According to r²SCAN, a $\mathrm{F_{C}}$ center in zinc-blende silicon carbide (net charge +3 e) (remark: rough, as a distortion around the defect is nearly unstable) has a stretching force constant between F and Si (the nearest Si) of -0.6 eV/Å² and a stretching force constant between F and Si (the 2nd to 4th nearest Si) of -2.6 eV/Å².
At the r²SCAN level, F on Si's site in diamond cubic Si in Fd-3m (neutral, 1 unpaired electron, F relaxed off the site, like an interstitial beside a vacancy) (remark: rough, as its spin state depends on the k-points; rough, as an atom is too loosely held to be harmonic) shows a stretching force constant between F and Si (the nearest Si among the neighbors of F and of its starting site) of 21.7 eV/Å², a stretching force constant between F and Si (the 2nd to 3rd nearest Si among the neighbors of F and of its starting site) of 0.4 eV/Å², a stretching force constant between F and Si (the 4th nearest Si among the neighbors of F and of its starting site) of 0.5 eV/Å² and a stretching force constant between F and Si (the 5th to 6th nearest Si among the neighbors of F and of its starting site) of 1.2 eV/Å².